First-principles data

| Compound | Symmetry | Case | Theory | Remark | Highest Γ-point phonon frequency [1/cm] |
|---|---|---|---|---|---|
| Al2Mn | P4/mmm | - | r2SCAN meta-GGA | without LO-TO splitting | 376 |
| AlInLa | P63/mmc | - | optPBE-vdW | without LO-TO splitting | 260 |
| Al5CoY | P4/mmm | +3% strain applied along the [100] axis | DFT (PBEsol) | without LO-TO splitting | 390 |
| BaCu2Te2 | I4/mmm | - | PET-OMat-S+D3(BJ) (machine-learned potential) | without LO-TO splitting | 142 |
| Al6InN7 | R3m | +1% strain applied along the [0001] axis | DFT (PBEsol) | without LO-TO splitting | 846 |
| AlSbO4 | P3121 | on the lattice of AlAsO4 | r2SCAN meta-GGA | without LO-TO splitting | 944 |
| CdMg2Te4Zn | P-4m2 | +2% (110) biaxial strain | r2SCAN meta-GGA | without LO-TO splitting | 289 |
| MoPt2Cu | P4/mmm | - | DFT (PBEsol) | without LO-TO splitting | 243 |
| Ba2CuS3 | Immm | - | optB88-vdW | without LO-TO splitting | 284 |
| CdS2Zn | I-42d | - | r2SCAN meta-GGA | without LO-TO splitting | 316 |
| KSc2NbO6 | C2/m | - | DFT (PBEsol) | without LO-TO splitting | 791 |
| SrAg2S2 | P-3m1 | - | optB88-vdW | without LO-TO splitting | 249 |
| BaMn2Sn2 | I4/mmm | - | r2SCAN meta-GGA | without LO-TO splitting | 189 |
| AlAsGa2Sb2 | P3m1 | - | HSE06 hybrid DFT | without LO-TO splitting | 337 |
| Sr2ZnGa3Al4 | P-4m2 | - | DFT (PBEsol) | without LO-TO splitting | 319 |
| Ru2Si | P-62m | on the lattice of Co2Si | PET-OMat-S (machine-learned potential) | without LO-TO splitting | 629 |
| Pt5Cu4 | I4/mmm | - | MACE-MPA-0 (machine-learned potential) | without LO-TO splitting | 183 |
| AuLuNi4 | F-43m | - | DFT (PBEsol) | without LO-TO splitting | 341 |
| Ge2La2TiZr | Immm | - | PET-OMat-S (machine-learned potential) | without LO-TO splitting | 219 |
| Au2BaSn2 | P21/m | - | DFT (PBEsol) | without LO-TO splitting | 155 |
| Al2Ti3Zn | P4/mmm | - | DFT (PBEsol) | without LO-TO splitting | 312 |
| O3PdSr | C2/m | - | DFT (PBEsol) | without LO-TO splitting | 612 |
| Lu2SbTe | R3m | - | DFT (PBEsol) | without LO-TO splitting | 164 |
| Se3Sr2 | I41md | - | DFT (PBEsol) | without LO-TO splitting | 240 |